Relaxed structures from a DFT study of these cases:
- bis(ethylcyclopentadienyl)ruthenium adsorbed on a full inhibitor layer of (dimethylamino)trimethylsilane (bound by SiMe3(NMe2) → SiC3H9* + C2H6N*; 0.8 per nm²) on bare amorphous HfO2
- the reaction [C2H6N]* + Ru(EtCp)2 → EtCp* + [C2H6N]Ru(EtCp) (Ru(EtCp)2 = bis(ethylcyclopentadienyl)ruthenium) at a full inhibitor layer of (dimethylamino)trimethylsilane (bound by SiMe3(NMe2) → SiC3H9* + C2H6N*; 0.8 per nm²) on bare amorphous HfO2

They can include metastable forms and reference structures, such as a clean host or a free molecule. Learned potentials proposed many of the starting structures, and made any amorphous part.

A slab (C19H39Hf28NO59RuSi), relaxed in r2SCAN+rVV10 with the first 49 atoms held:
148
Lattice="11.0452 0 0 -0.3012 10.8186 0 0 0 32.5" pbc="T T F"
H 3.936 6.808 6
O 4.147 7.473 6.655
H 0.503 1.544 7.021
H 2.618 3.776 7.005
O 1.034 0.885 7.479
O 1.971 3.436 7.627
H 6.892 8.544 7.691
O 1.544 9.102 7.869
O 9.528 8.735 8.066
Hf 3.057 7.979 8.209
H 4.377 10.627 8.22
O 2.018 6.307 8.3
O 4.565 9.685 8.312
O 6.901 8.257 8.61
Hf -0.088 9.996 8.559
O 10.165 4.413 8.75
Hf 2.333 1.742 8.914
O 4.261 1.958 8.916
Hf 1.026 4.792 8.981
H 6.879 6.044 8.958
O 9.872 0.572 9.287
O 6.962 5.309 9.578
O 7.571 2.533 9.751
Hf 8.725 8.243 9.782
O 1.72 0.124 9.932
Hf 5.617 9.168 10.042
O 1.548 3.061 10.13
Hf 8.717 4.309 10.109
O 3.958 7.954 10.117
Hf 5.618 2.347 10.356
O 9.403 6.454 10.389
O 10.53 9.066 10.431
O 5.564 0.263 10.567
Hf 8.797 1.012 10.78
O 7.66 9.826 10.836
O 0.983 5.385 10.872
O 5.046 4.194 10.951
O 6.887 7.56 10.973
O 9.74 2.813 11.216
Hf 6.206 5.764 11.69
O 1.466 8.172 11.661
Hf 0.733 10.249 11.7
Hf -0.152 6.857 11.828
Hf 0.517 3.438 11.92
O 7.726 4.499 11.956
O 4.279 2.079 12.061
O 6.846 1.814 12.203
Hf 3.387 7.977 12.179
O 5.192 9.052 12.168
O 9.933 0.182 12.272
O 4.166 6.112 12.317
O 0.976 1.493 12.363
O 2.824 10.179 12.464
Hf 5.116 0.266 12.611
O 10.318 5.048 12.608
Hf 4.019 3.963 12.754
O 9.404 8.081 12.844
Hf 7.387 8.72 12.75
O 2.062 4.017 13.147
O 6.766 6.878 13.417
Hf 7.486 3.1 13.635
O 5.767 4.405 13.649
O 6.698 10.45 13.571
O 0.482 9.933 13.73
O 0.469 6.842 13.935
Hf 10.721 1.037 14.003
O -0.085 3.141 14.181
O 3.1 8.125 14.269
O 8.731 1.652 14.426
O 4.478 0.087 14.484
Hf 10.399 5.17 14.597
O 8.399 4.731 14.679
O 3.827 2.727 14.764
Hf 10.292 8.551 14.794
Hf 2.262 10.109 14.894
Hf 1.898 3.261 15.015
O 7.885 8.649 14.961
O 1.478 1.254 15.096
O 3.472 5.173 15.088
Hf 7.591 6.554 15.2
O 6.35 2.58 15.261
O 9.665 10.424 15.343
Hf 7.634 10.748 15.291
Hf 2.167 6.786 15.469
Hf 5.145 4.248 15.693
O 9.58 6.784 15.685
O 0.971 4.946 15.825
O 1.019 8.604 15.826
Hf 4.837 1.122 16.126
O 6.248 5.761 16.346
O 6.466 0.123 16.573
O 3.286 0.032 16.656
H 4.74 7.85 16.731
O 4.628 2.981 17.308
N 2.889 7.072 17.362
H 7.056 8.562 17.533
C 4.1 7.835 17.616
H 1.842 2.144 17.665
H 1.711 3.928 17.921
H 3.867 8.877 17.878
H 0.795 10.709 17.905
H 10.353 1.928 18.038
C 10.133 0.874 18.129
C -0.27 10.624 18.074
H 1.023 6.654 18.237
H 10.497 8.416 18.216
C 10.056 9.399 18.218
C 8.828 0.306 18.305
H 7.899 0.846 18.394
C 2.026 2.975 18.363
H 8.717 6.871 18.381
H 4.696 7.399 18.433
C 8.659 9.69 18.369
C 1.951 7.195 18.457
C 7.544 8.697 18.509
H 1.692 8.247 18.654
Si 3.845 2.998 18.784
H 4.139 5.41 19.039
C 7.987 7.342 19.046
H 7.135 6.666 19.13
H 6.763 9.126 19.144
H 3.964 0.555 19.187
H 1.378 2.787 19.223
H 2.358 6.775 19.39
C 4.346 1.449 19.69
C 4.36 4.544 19.668
H 5.435 1.37 19.758
H 5.435 4.535 19.868
H 8.457 7.45 20.026
Ru 9.77 10.609 20.01
H 8.033 2.452 20.245
H 3.839 4.672 20.619
H 3.954 1.449 20.711
C 7.845 2.583 21.313
H 6.866 3.047 21.439
H 1.48 0.106 21.552
H 10.735 2.121 21.639
C 0.412 0.003 21.672
H 7.093 0.597 21.69
C 10.506 1.07 21.716
H 8.591 3.28 21.699
H -0.167 8.604 21.814
C 10.443 9.592 21.81
C 9.197 0.507 21.878
C 9.055 9.904 21.938
C 7.904 1.244 22.038
H 8.25 9.193 22.063
H 7.724 1.407 23.108

A slab (C19H39Hf28NO59RuSi), relaxed in r2SCAN+rVV10 with the first 49 atoms held:
148
Lattice="11.0452 0 0 -0.3012 10.8186 0 0 0 32.5" pbc="T T F"
H 3.936 6.808 6
O 4.147 7.473 6.655
H 0.503 1.544 7.021
H 2.618 3.776 7.005
O 1.034 0.885 7.479
O 1.971 3.436 7.627
H 6.892 8.544 7.691
O 1.544 9.102 7.869
O 9.528 8.735 8.066
Hf 3.057 7.979 8.209
H 4.377 10.627 8.22
O 2.018 6.307 8.3
O 4.565 9.685 8.312
O 6.901 8.257 8.61
Hf -0.088 9.996 8.559
O 10.165 4.413 8.75
Hf 2.333 1.742 8.914
O 4.261 1.958 8.916
Hf 1.026 4.792 8.981
H 6.879 6.044 8.958
O 9.872 0.572 9.287
O 6.962 5.309 9.578
O 7.571 2.533 9.751
Hf 8.725 8.243 9.782
O 1.72 0.124 9.932
Hf 5.617 9.168 10.042
O 1.548 3.061 10.13
Hf 8.717 4.309 10.109
O 3.958 7.954 10.117
Hf 5.618 2.347 10.356
O 9.403 6.454 10.389
O 10.53 9.066 10.431
O 5.564 0.263 10.567
Hf 8.797 1.012 10.78
O 7.66 9.826 10.836
O 0.983 5.385 10.872
O 5.046 4.194 10.951
O 6.887 7.56 10.973
O 9.74 2.813 11.216
Hf 6.206 5.764 11.69
O 1.466 8.172 11.661
Hf 0.733 10.249 11.7
Hf -0.152 6.857 11.828
Hf 0.517 3.438 11.92
O 7.726 4.499 11.956
O 4.279 2.079 12.061
O 6.846 1.814 12.203
Hf 3.387 7.977 12.179
O 5.192 9.052 12.168
O 9.933 0.182 12.271
O 4.165 6.111 12.318
O 0.976 1.494 12.361
O 2.822 10.18 12.472
Hf 5.12 0.267 12.611
O 10.317 5.048 12.607
Hf 4.019 3.962 12.754
O 9.403 8.082 12.843
Hf 7.388 8.719 12.75
O 2.062 4.018 13.151
O 6.765 6.877 13.417
Hf 7.485 3.101 13.636
O 6.699 10.451 13.568
O 5.764 4.404 13.651
O 0.48 9.933 13.728
O 0.467 6.844 13.933
Hf 10.721 1.038 14.001
O -0.084 3.141 14.183
O 3.102 8.122 14.268
O 8.731 1.654 14.424
O 4.487 0.086 14.485
Hf 10.398 5.171 14.596
O 8.398 4.731 14.679
O 3.826 2.726 14.768
Hf 10.291 8.552 14.794
Hf 2.266 10.109 14.886
Hf 1.897 3.261 15.02
O 7.884 8.649 14.961
O 1.48 1.251 15.089
O 3.471 5.173 15.103
Hf 7.589 6.554 15.202
O 6.35 2.577 15.261
O 9.662 10.428 15.342
Hf 7.634 10.75 15.288
Hf 2.164 6.787 15.471
Hf 5.145 4.243 15.698
O 9.578 6.784 15.684
O 0.967 4.951 15.823
O 1.02 8.607 15.82
Hf 4.844 1.118 16.129
O 6.249 5.758 16.347
O 6.479 0.126 16.582
O 3.29 0.028 16.651
H 4.738 7.825 16.736
O 4.631 2.974 17.316
N 2.873 7.081 17.368
H 1.844 2.089 17.557
C 4.094 7.828 17.619
H 7.024 8.55 17.558
H 0.772 10.651 17.831
H 1.648 3.868 17.853
H 3.878 8.875 17.87
C -0.286 10.571 18.041
H 10.363 1.882 18.117
H 10.454 8.361 18.108
C 10.134 0.828 18.178
C 10.028 9.35 18.167
C 1.986 2.914 18.274
H 1.006 6.688 18.251
C 8.831 0.271 18.39
H 8.677 6.837 18.396
H 4.681 7.39 18.442
C 8.643 9.654 18.389
H 7.916 0.821 18.542
C 1.93 7.241 18.455
C 7.519 8.673 18.532
H 1.666 8.298 18.612
Si 3.788 2.982 18.759
H 4.012 5.4 18.998
H 1.325 2.68 19.114
H 7.089 6.641 19.134
C 7.948 7.31 19.06
H 3.952 0.546 19.178
H 6.748 9.108 19.174
H 2.335 6.856 19.403
C 4.222 4.547 19.65
C 4.272 1.452 19.703
H 5.353 1.401 19.857
H 5.283 4.57 19.912
H 8.413 7.407 20.043
Ru 9.847 10.485 20.014
H 3.644 4.674 20.568
H 3.798 1.445 20.689
H 1.354 10.494 21.429
H 8.381 2.209 21.622
C 0.29 10.499 21.603
C 10.803 0.835 21.727
H 0.083 1.863 21.674
H -0.21 8.318 21.699
C 10.504 9.344 21.745
H 7.368 0.791 21.827
C 9.452 0.404 21.94
C 9.163 9.791 21.959
H 8.298 9.161 22.108
C 8.272 1.285 22.197
C 8.112 1.613 23.683
H 7.249 2.259 23.853
H 8.999 2.121 24.064
H 7.976 0.701 24.268

A slab (C19H39Hf28NO59RuSi), relaxed in r2SCAN+rVV10 with the first 49 atoms held:
148
Lattice="11.0452 0 0 -0.3012 10.8186 0 0 0 32.5" pbc="T T F"
H 3.936 6.808 6
O 4.147 7.473 6.655
H 0.503 1.544 7.021
H 2.618 3.776 7.005
O 1.034 0.885 7.479
O 1.971 3.436 7.627
H 6.892 8.544 7.691
O 1.544 9.102 7.869
O 9.528 8.735 8.066
Hf 3.057 7.979 8.209
H 4.377 10.627 8.22
O 2.018 6.307 8.3
O 4.565 9.685 8.312
O 6.901 8.257 8.61
Hf -0.088 9.996 8.559
O 10.165 4.413 8.75
Hf 2.333 1.742 8.914
O 4.261 1.958 8.916
Hf 1.026 4.792 8.981
H 6.879 6.044 8.958
O 9.872 0.572 9.287
O 6.962 5.309 9.578
O 7.571 2.533 9.751
Hf 8.725 8.243 9.782
O 1.72 0.124 9.932
Hf 5.617 9.168 10.042
O 1.548 3.061 10.13
Hf 8.717 4.309 10.109
O 3.958 7.954 10.117
Hf 5.618 2.347 10.356
O 9.403 6.454 10.389
O 10.53 9.066 10.431
O 5.564 0.263 10.567
Hf 8.797 1.012 10.78
O 7.66 9.826 10.836
O 0.983 5.385 10.872
O 5.046 4.194 10.951
O 6.887 7.56 10.973
O 9.74 2.813 11.216
Hf 6.206 5.764 11.69
O 1.466 8.172 11.661
Hf 0.733 10.249 11.7
Hf -0.152 6.857 11.828
Hf 0.517 3.438 11.92
O 7.726 4.499 11.956
O 4.279 2.079 12.061
O 6.846 1.814 12.203
Hf 3.387 7.977 12.179
O 5.192 9.052 12.168
O 9.934 0.182 12.272
O 4.166 6.112 12.316
O 0.977 1.494 12.363
O 2.824 10.179 12.463
Hf 5.116 0.266 12.611
O 10.318 5.049 12.609
Hf 4.019 3.963 12.754
O 9.404 8.081 12.845
Hf 7.387 8.72 12.751
O 2.062 4.018 13.148
O 6.766 6.878 13.417
Hf 7.486 3.1 13.635
O 5.767 4.405 13.649
O 6.697 10.45 13.571
O 0.482 9.934 13.729
O 0.469 6.843 13.936
Hf 10.721 1.037 14.003
O -0.085 3.141 14.181
O 3.1 8.125 14.269
O 8.731 1.652 14.426
O 4.478 0.088 14.484
Hf 10.399 5.17 14.598
O 8.4 4.731 14.679
O 3.827 2.728 14.764
Hf 10.292 8.55 14.794
Hf 2.262 10.109 14.894
Hf 1.897 3.26 15.015
O 7.884 8.649 14.962
O 1.477 1.254 15.096
O 3.473 5.176 15.09
Hf 7.591 6.554 15.201
O 6.35 2.58 15.261
O 9.663 10.424 15.34
Hf 7.633 10.749 15.292
Hf 2.167 6.786 15.469
Hf 5.145 4.248 15.693
O 9.58 6.784 15.686
O 0.971 4.945 15.826
O 1.02 8.606 15.825
Hf 4.837 1.122 16.127
O 6.25 5.761 16.347
O 6.466 0.124 16.575
O 3.286 0.033 16.656
H 4.736 7.851 16.734
O 4.626 2.98 17.308
N 2.884 7.074 17.363
C 4.094 7.838 17.619
H 7.055 8.582 17.55
H 1.845 2.143 17.673
H 1.705 3.925 17.935
H 3.861 8.88 17.877
H 0.798 10.709 17.87
H 10.373 1.94 18.004
C 10.147 0.889 18.111
C -0.264 10.633 18.056
H 1.017 6.656 18.235
H 10.487 8.428 18.202
C 10.054 9.415 18.212
C 8.84 0.332 18.301
H 7.915 0.879 18.389
C 2.027 2.973 18.372
H 8.704 6.896 18.431
H 4.689 7.405 18.438
C 8.661 9.716 18.373
C 1.942 7.202 18.455
C 7.541 8.731 18.525
H 1.679 8.254 18.644
Si 3.847 3.004 18.786
H 4.118 5.419 19.022
C 7.976 7.384 19.086
H 3.968 0.565 19.212
H 1.383 2.776 19.234
H 7.12 6.714 19.182
H 6.761 9.175 19.151
H 2.347 6.789 19.392
C 4.354 1.464 19.703
C 4.362 4.56 19.653
H 5.444 1.383 19.767
H 5.44 4.565 19.832
Ru 9.793 10.635 20.003
H 8.444 7.506 20.065
H 8.089 2.495 20.239
H 3.857 4.69 20.613
H 3.967 1.475 20.725
C 7.923 2.642 21.308
H 6.955 3.126 21.447
H 1.525 0.107 21.535
H 10.811 2.147 21.626
C 0.457 0.019 21.655
H 7.147 0.673 21.722
C 10.567 1.098 21.701
H 8.689 3.33 21.671
H -0.149 8.627 21.826
C 10.473 9.619 21.808
C 9.252 0.555 21.879
C 9.091 9.95 21.948
C 7.972 1.312 22.05
H 8.28 9.252 22.096
H 7.81 1.49 23.12

A slab (C5H21Hf28NO59Si), relaxed in r2SCAN+rVV10 with the first 49 atoms held:
115
Lattice="11.0452 0 0 -0.3012 10.8186 0 0 0 27.5" pbc="T T F"
H 3.936 6.808 6
O 4.147 7.473 6.655
H 0.503 1.544 7.021
H 2.618 3.776 7.005
O 1.034 0.885 7.479
O 1.971 3.436 7.627
H 6.892 8.544 7.691
O 1.544 9.102 7.869
O 9.528 8.735 8.066
Hf 3.057 7.979 8.209
H 4.377 10.627 8.22
O 2.018 6.307 8.3
O 4.565 9.685 8.312
O 6.901 8.257 8.61
Hf -0.088 9.996 8.559
O 10.165 4.413 8.75
Hf 2.333 1.742 8.914
O 4.261 1.958 8.916
Hf 1.026 4.792 8.981
H 6.879 6.044 8.958
O 9.872 0.572 9.287
O 6.962 5.309 9.578
O 7.571 2.533 9.751
Hf 8.725 8.243 9.782
O 1.72 0.124 9.932
Hf 5.617 9.168 10.042
O 1.548 3.061 10.13
Hf 8.717 4.309 10.109
O 3.958 7.954 10.117
Hf 5.618 2.347 10.356
O 9.403 6.454 10.389
O 10.53 9.066 10.431
O 5.564 0.263 10.567
Hf 8.797 1.012 10.78
O 7.66 9.826 10.836
O 0.983 5.385 10.872
O 5.046 4.194 10.951
O 6.887 7.56 10.973
O 9.74 2.813 11.215
Hf 6.206 5.764 11.69
O 1.466 8.172 11.661
Hf 0.733 10.249 11.7
Hf -0.152 6.857 11.828
Hf 0.517 3.438 11.92
O 7.726 4.499 11.956
O 4.279 2.079 12.061
O 6.846 1.814 12.203
Hf 3.387 7.977 12.179
O 5.192 9.052 12.168
O 9.928 0.183 12.284
O 4.165 6.112 12.323
O 0.971 1.495 12.36
O 2.822 10.188 12.476
Hf 5.109 0.265 12.611
O 10.319 5.045 12.605
Hf 7.388 8.717 12.74
Hf 4.017 3.954 12.756
O 9.401 8.085 12.828
O 2.062 4.028 13.16
O 6.762 6.879 13.413
O 6.699 10.451 13.544
Hf 7.487 3.101 13.628
O 5.764 4.406 13.654
O 0.471 9.945 13.733
O 0.456 6.86 13.928
Hf 10.734 1.04 14.011
O -0.072 3.141 14.195
O 3.094 8.13 14.268
O 8.744 1.655 14.406
O 4.513 0.084 14.499
Hf 10.4 5.179 14.594
O 8.4 4.73 14.673
O 3.831 2.741 14.752
Hf 10.287 8.561 14.786
O 7.901 8.657 14.941
Hf 2.272 10.124 14.909
Hf 1.907 3.27 15.039
O 1.502 1.25 15.08
O 6.353 2.557 15.248
O 3.47 5.181 15.168
Hf 7.592 6.548 15.19
Hf 7.643 10.751 15.252
O 9.669 10.443 15.428
Hf 2.157 6.807 15.487
Hf 5.15 4.236 15.7
O 9.574 6.792 15.675
O 0.963 4.978 15.814
O 1 8.626 15.82
Hf 4.899 1.101 16.149
O 6.263 5.749 16.343
O 6.566 0.139 16.615
O 3.327 0.03 16.658
H 4.768 7.749 16.774
O 4.647 2.951 17.31
H 1.845 1.986 17.439
N 2.839 7.162 17.374
H 1.667 3.804 17.582
C 4.105 7.828 17.638
H 3.953 8.893 17.851
C 1.951 2.87 18.086
H 0.92 6.932 18.207
C 1.873 7.427 18.422
H 4.635 7.377 18.49
H 1.675 8.504 18.522
Si 3.713 2.979 18.701
H 1.216 2.744 18.885
H 3.758 5.407 18.877
H 3.914 0.564 19.189
H 2.225 7.052 19.394
C 4.029 4.59 19.554
C 4.165 1.489 19.715
H 5.081 4.702 19.826
H 5.232 1.477 19.952
H 3.432 4.695 20.463
H 3.616 1.486 20.66

A slab (C19H39Hf28NO59RuSi), relaxed in r2SCAN+rVV10 with the first 49 atoms held:
148
Lattice="11.0452 0 0 -0.3012 10.8186 0 0 0 32.5" pbc="T T F"
H 3.936 6.808 6
O 4.147 7.473 6.655
H 0.503 1.544 7.021
H 2.618 3.776 7.005
O 1.034 0.885 7.479
O 1.971 3.436 7.627
H 6.892 8.544 7.691
O 1.544 9.102 7.869
O 9.528 8.735 8.066
Hf 3.057 7.979 8.209
H 4.377 10.627 8.22
O 2.018 6.307 8.3
O 4.565 9.685 8.312
O 6.901 8.257 8.61
Hf -0.088 9.996 8.559
O 10.165 4.413 8.75
Hf 2.333 1.742 8.914
O 4.261 1.958 8.916
Hf 1.026 4.792 8.981
H 6.879 6.044 8.958
O 9.872 0.572 9.287
O 6.962 5.309 9.578
O 7.571 2.533 9.751
Hf 8.725 8.243 9.782
O 1.72 0.124 9.932
Hf 5.617 9.168 10.042
O 1.548 3.061 10.13
Hf 8.717 4.309 10.109
O 3.958 7.954 10.117
Hf 5.618 2.347 10.356
O 9.403 6.454 10.389
O 10.53 9.066 10.431
O 5.564 0.263 10.567
Hf 8.797 1.012 10.78
O 7.66 9.826 10.836
O 0.983 5.385 10.872
O 5.046 4.194 10.951
O 6.887 7.56 10.973
O 9.74 2.813 11.216
Hf 6.206 5.764 11.69
O 1.466 8.172 11.661
Hf 0.733 10.249 11.7
Hf -0.152 6.857 11.828
Hf 0.517 3.438 11.92
O 7.726 4.499 11.956
O 4.279 2.079 12.061
O 6.846 1.814 12.203
Hf 3.387 7.977 12.179
O 5.192 9.052 12.168
O 9.928 0.179 12.275
O 4.16 6.11 12.317
O 0.971 1.493 12.358
O 2.825 10.182 12.47
Hf 5.119 0.266 12.613
O 10.316 5.046 12.604
Hf 7.386 8.722 12.748
Hf 4.015 3.961 12.753
O 9.403 8.081 12.83
O 2.06 4.009 13.16
O 6.761 6.878 13.413
Hf 7.483 3.097 13.637
O 6.697 10.451 13.576
O 5.76 4.404 13.651
O 0.48 9.936 13.724
O 0.461 6.851 13.929
Hf 10.724 1.035 14
O 10.955 3.139 14.192
O 3.097 8.128 14.273
O 8.733 1.646 14.433
O 4.49 0.095 14.487
Hf 10.388 5.172 14.591
O 8.389 4.727 14.685
O 3.822 2.73 14.792
Hf 10.293 8.55 14.782
O 7.891 8.648 14.937
Hf 2.269 10.117 14.891
Hf 1.892 3.265 15.041
O 1.48 1.25 15.086
O 3.462 5.175 15.124
Hf 7.585 6.551 15.196
O 6.352 2.585 15.259
Hf 7.642 10.74 15.296
O 9.678 10.419 15.366
Hf 2.148 6.79 15.472
Hf 5.145 4.251 15.701
O 9.573 6.788 15.678
O 0.953 4.972 15.803
O 1.008 8.622 15.825
Hf 4.849 1.13 16.132
O 6.23 5.784 16.34
O 6.494 0.152 16.584
O 3.295 0.038 16.651
H 9.527 1.484 16.88
H 4.67 7.812 16.913
H 7.305 8.698 17.198
O 4.683 2.979 17.334
N 2.772 7.043 17.402
H 1.849 2.228 17.461
H 1.846 4.049 17.645
H 8.842 4.047 17.633
H 0.306 10.772 17.611
C 3.949 7.83 17.735
C 9.809 1.213 17.887
H 3.689 8.879 17.931
C 2.021 3.085 18.136
H 0.873 6.555 18.161
C 7.625 8.758 18.224
C 10.953 0.445 18.272
H 7.24 2.266 18.348
H 9.54 7.595 18.268
C 1.751 7.156 18.425
C 8.399 4.06 18.633
H 7.541 4.733 18.601
H 4.47 7.436 18.621
H 1.414 8.197 18.555
Si 3.784 3.016 18.744
C 8.788 8.161 18.797
H 1.251 2.99 18.905
C 7.99 2.645 19.048
H 3.799 0.571 19.126
C 9.161 1.713 19.058
H 4.067 5.42 19.057
H 5.962 9.938 19.129
Ru 8.876 10.325 19.129
H 9.139 4.477 19.32
C 6.89 9.404 19.261
H 2.116 6.793 19.397
C 11.027 0.485 19.697
C 4.137 1.449 19.685
C 4.247 4.544 19.684
H 5.207 1.345 19.89
H 7.525 2.661 20.038
H 5.302 4.537 19.968
C 9.924 1.26 20.18
C 8.762 8.437 20.198
H 0.737 0.006 20.303
C 7.589 9.208 20.492
H 3.614 1.451 20.645
H 3.652 4.654 20.594
H 9.502 8.124 20.92
H 9.697 1.467 21.216
H 5.29 8.442 21.799
C 7.109 9.626 21.844
H 6.595 10.588 21.762
C 6.159 8.586 22.444
H 6.657 7.621 22.55
H 7.964 9.779 22.508
H 5.805 8.898 23.429

A slab (C5H21Hf28NO59Si), relaxed in r2SCAN+rVV10 with the first 49 atoms held:
115
Lattice="11.0452 0 0 -0.3012 10.8186 0 0 0 27.5" pbc="T T F"
H 3.936 6.808 6
O 4.147 7.473 6.655
H 0.503 1.544 7.021
H 2.618 3.776 7.005
O 1.034 0.885 7.479
O 1.971 3.436 7.627
H 6.892 8.544 7.691
O 1.544 9.102 7.869
O 9.528 8.735 8.066
Hf 3.057 7.979 8.209
H 4.377 10.627 8.22
O 2.018 6.307 8.3
O 4.565 9.685 8.312
O 6.901 8.257 8.61
Hf -0.088 9.996 8.559
O 10.165 4.413 8.75
Hf 2.333 1.742 8.914
O 4.261 1.958 8.916
Hf 1.026 4.792 8.981
H 6.879 6.044 8.958
O 9.872 0.572 9.287
O 6.962 5.309 9.578
O 7.571 2.533 9.751
Hf 8.725 8.243 9.782
O 1.72 0.124 9.932
Hf 5.617 9.168 10.042
O 1.548 3.061 10.13
Hf 8.717 4.309 10.109
O 3.958 7.954 10.117
Hf 5.618 2.347 10.356
O 9.403 6.454 10.389
O 10.53 9.066 10.431
O 5.564 0.263 10.567
Hf 8.797 1.012 10.78
O 7.66 9.826 10.836
O 0.983 5.385 10.872
O 5.046 4.194 10.951
O 6.887 7.56 10.973
O 9.74 2.813 11.215
Hf 6.206 5.764 11.69
O 1.466 8.172 11.661
Hf 0.733 10.249 11.7
Hf -0.152 6.857 11.828
Hf 0.517 3.438 11.92
O 7.726 4.499 11.956
O 4.279 2.079 12.061
O 6.846 1.814 12.203
Hf 3.387 7.977 12.179
O 5.192 9.052 12.168
O 9.927 0.183 12.285
O 4.165 6.112 12.325
O 0.97 1.495 12.361
O 2.821 10.188 12.476
Hf 5.11 0.266 12.609
O 10.321 5.044 12.608
Hf 7.388 8.717 12.74
Hf 4.017 3.955 12.757
O 9.401 8.085 12.827
O 2.062 4.028 13.162
O 6.761 6.879 13.412
O 6.699 10.453 13.544
Hf 7.487 3.102 13.628
O 5.764 4.406 13.655
O 0.469 9.945 13.732
O 0.456 6.861 13.929
Hf 10.733 1.041 14.011
O -0.071 3.141 14.204
O 3.092 8.129 14.267
O 8.743 1.657 14.406
O 4.512 0.083 14.497
Hf 10.403 5.179 14.596
O 3.831 2.74 14.748
O 8.402 4.73 14.672
Hf 10.286 8.561 14.784
O 7.901 8.657 14.94
Hf 2.27 10.126 14.907
Hf 1.908 3.271 15.04
O 1.506 1.248 15.078
O 3.469 5.179 15.174
Hf 7.593 6.547 15.19
O 6.353 2.558 15.251
Hf 7.642 10.751 15.251
O 9.669 10.444 15.427
Hf 2.158 6.81 15.491
Hf 5.15 4.234 15.703
O 9.574 6.793 15.676
O 0.965 4.98 15.817
O 0.998 8.628 15.82
Hf 4.899 1.099 16.145
O 6.267 5.744 16.344
O 6.565 0.138 16.614
O 3.328 0.026 16.658
H 4.796 7.726 16.77
O 4.631 2.948 17.308
H 1.86 1.931 17.381
N 2.851 7.193 17.368
H 1.589 3.73 17.613
C 4.133 7.824 17.632
H 4.008 8.893 17.844
C 1.926 2.789 18.069
H 0.93 7.006 18.208
C 1.889 7.496 18.41
H 4.647 7.36 18.488
H 1.701 8.578 18.478
Si 3.682 2.959 18.689
H 3.627 5.388 18.837
H 1.205 2.581 18.863
H 3.992 0.559 19.183
H 2.241 7.147 19.392
C 3.934 4.591 19.523
C 4.175 1.495 19.72
H 4.982 4.747 19.787
H 5.231 1.538 19.994
H 3.338 4.682 20.434
H 3.593 1.46 20.644

A slab (C5H21Hf28NO59Si), relaxed in r2SCAN+rVV10 with the first 49 atoms held:
115
Lattice="11.0452 0 0 -0.3012 10.8186 0 0 0 27.5" pbc="T T F"
H 3.936 6.808 6
O 4.147 7.473 6.655
H 0.503 1.544 7.021
H 2.618 3.776 7.005
O 1.034 0.885 7.479
O 1.971 3.436 7.627
H 6.892 8.544 7.691
O 1.544 9.102 7.869
O 9.528 8.735 8.066
Hf 3.057 7.979 8.209
H 4.377 10.627 8.22
O 2.018 6.307 8.3
O 4.565 9.685 8.312
O 6.901 8.257 8.61
Hf -0.088 9.996 8.559
O 10.165 4.413 8.75
Hf 2.333 1.742 8.914
O 4.261 1.958 8.916
Hf 1.026 4.792 8.981
H 6.879 6.044 8.958
O 9.872 0.572 9.287
O 6.962 5.309 9.578
O 7.571 2.533 9.751
Hf 8.725 8.243 9.782
O 1.72 0.124 9.932
Hf 5.617 9.168 10.042
O 1.548 3.061 10.13
Hf 8.717 4.309 10.109
O 3.958 7.954 10.117
Hf 5.618 2.347 10.356
O 9.403 6.454 10.389
O 10.53 9.066 10.431
O 5.564 0.263 10.567
Hf 8.797 1.012 10.78
O 7.66 9.826 10.836
O 0.983 5.385 10.872
O 5.046 4.194 10.951
O 6.887 7.56 10.973
O 9.74 2.813 11.215
Hf 6.206 5.764 11.69
O 1.466 8.172 11.661
Hf 0.733 10.249 11.7
Hf -0.152 6.857 11.828
Hf 0.517 3.438 11.92
O 7.726 4.499 11.956
O 4.279 2.079 12.061
O 6.846 1.814 12.203
Hf 3.387 7.977 12.179
O 5.192 9.052 12.168
O 9.927 0.182 12.284
O 4.164 6.111 12.321
O 0.97 1.494 12.36
O 2.822 10.188 12.476
Hf 5.109 0.265 12.611
O 10.32 5.045 12.607
Hf 7.389 8.718 12.739
Hf 4.018 3.956 12.756
O 9.403 8.085 12.829
O 2.064 4.021 13.158
O 6.763 6.879 13.412
O 6.7 10.452 13.543
Hf 7.489 3.102 13.627
O 5.765 4.405 13.653
O 0.471 9.945 13.733
O 0.457 6.859 13.929
Hf 10.734 1.04 14.011
O -0.073 3.141 14.197
O 3.097 8.127 14.268
O 8.744 1.655 14.406
O 4.515 0.078 14.498
Hf 10.4 5.178 14.595
O 8.399 4.731 14.675
O 3.833 2.731 14.761
Hf 10.29 8.561 14.787
O 7.901 8.657 14.941
Hf 2.272 10.126 14.91
Hf 1.909 3.271 15.038
O 1.502 1.249 15.08
O 6.357 2.563 15.25
O 3.466 5.17 15.151
Hf 7.591 6.55 15.19
Hf 7.643 10.751 15.251
O 9.67 10.443 15.427
Hf 2.159 6.803 15.482
Hf 5.151 4.236 15.7
O 9.575 6.793 15.676
O 0.964 4.976 15.813
O 1.006 8.625 15.82
Hf 4.898 1.104 16.144
O 6.256 5.756 16.34
O 6.566 0.143 16.612
O 3.327 0.034 16.657
H 4.758 7.788 16.813
O 4.652 2.954 17.312
H 1.849 2.008 17.437
N 2.838 7.133 17.375
H 1.671 3.821 17.621
C 4.078 7.835 17.667
H 3.889 8.893 17.891
C 1.959 2.877 18.103
H 0.914 6.831 18.171
C 1.848 7.35 18.412
H 4.607 7.39 18.523
H 1.615 8.418 18.528
Si 3.725 2.975 18.708
H 1.23 2.728 18.905
H 3.803 5.401 18.899
H 3.903 0.556 19.183
H 2.194 6.968 19.383
C 4.053 4.576 19.573
C 4.18 1.475 19.707
H 5.252 1.447 19.918
H 5.102 4.672 19.861
H 3.443 4.683 20.474
H 3.655 1.477 20.666
